DFT-LDA predicts that MgZn2O3 (Cm) (+2.4% biaxial strain in the (100) plane) has a reciprocal of the direction-averaged inverse hole effective mass of 0.679 m_0.

PBE+D3(BJ) predicts that orthorhombic CdPbSeTe (Pmm2, orthorhombic) (remark: without LO-TO splitting) has a highest phonon wavenumber at q = 0 (without LO–TO splitting) of 163 cm-1.